Computed values

Formula & Case & Functional & Remark & Dissociation energy at 0 K [eV] \\
\hline
gas-phase dissociation YCl2(OEt) → YCl2 + OEt & - & B2GP-PLYP-D3(BJ)//ωB97X-D3(BJ) & not checked against measurements; a structure keeps a stray imaginary mode & 5.05 \\
gas-phase dissociation GeMeF → GeMe + F & - & B2GP-PLYP-D3(BJ)//ωB97X-D3(BJ) & not checked against measurements & 5.43 \\
reaction AsH2(NH2)(g) → AsH(NH2)(g) + H(g) & - & ωB97M-V//ωB97X-D3(BJ) & not checked against measurements & 2.86 \\
the gas-phase dissociation ReO3(NH2) → ReO2(NH2) + O & - & ωB97M-V//ωB97X-D3(BJ) & not checked against measurements & 5.59 \\
reaction CH2CN(g) → CHCN(g) + H(g) & parent molecule: cyanomethyl radical & CCSD(T)//ωB97X-D3(BJ) & not checked against measurements & 4.45 \\
Ni–S bond in gas-phase NiS & - & ωB97M-V//ωB97X-D3(BJ) & not checked against measurements & 3.33 \\
reaction SnFBr2(g) → SnFBr(g) + Br(g) & - & PBE0-D3(BJ)//ωB97X-D3(BJ) & not checked against measurements & 1.40 \\
reaction WFCl(g) → WF(g) + Cl(g) & - & PBE0-D3(BJ)//ωB97X-D3(BJ) & not checked against measurements; includes a large, rough spin-orbit shift; a ground state's spin is unsure & 4.57 \\